DFT results

DFT-HSE06 predicts that BaSb2AlGaO7 in R3 has a mixing enthalpy with respect to R32 BaSb2Al2O7 and R32 BaSb2Ga2O7 of -0.020 meV per atom.